We ran r2SCAN+SOC on the point defect Zn$_\text{Au}$ (site 2 of 4) in AgAu$_4$Cu$_2$Sn$_5$ [No. 156] (1 out of 12) and found that its density of states within about 0.4 eV of the Fermi level is 0.371 states/eV per atom.
When the (100) surface plane of Hf$_2$NiSi$_2$ [No. 127] (12.3 Å thick) is calculated with vdW-DF-cx, the calculated band gap is 0.00 eV.
When As$_2$CaCu$_2$Sr [No. 164] is calculated with SevenNet-0 (machine-learned potential), the lowest optical phonon at the zone centre (negative if imaginary) is 64.94 cm⁻¹.
When a neutral Zn vacancy in Ti2ZnO [P21/m] (32-atom cell, from the pure elements) is calculated with r2SCAN+D3(BJ)-ATM, the defect formation energy is 2.35 eV.
We ran MS-B86bl on the (101) surface of AuPb3 [I-42m] (8.0 Å film) and found that its work function is 3.61 eV.
We ran DFT (PBEsol) on a slab cut parallel to the (100) plane of Ag$_5$Al$_3$ (t$_{film}$ ≈ 9 Å, surface ∥ parent {103}_tet, Pd replacing the outermost Ag) and found that its mean distance to the nearest neighbour is 2.619 Å, its height between the outermost atoms is 7.981 Å and its distance from a replaced site to the nearest atom of the rest of the film is 2.471 Å.
We ran DFT (PBEsol) on the (001) surface plane of BMn [No. 63] (13.2 Å thick) and found that its density of states within about 0.2 eV of the Fermi level is 0.527 states/eV per atom, its spin polarisation near the Fermi level is 10.99 % and its largest spin moment on one atom is 2.577 μB.
When the (101) surface plane of Nb$_8$Ru [No. 139] (6.1 Å thick) is calculated with WC (remark: doubtful: it includes the strain energy of another functional's geometry), the surface energy is 2.95 J/m2.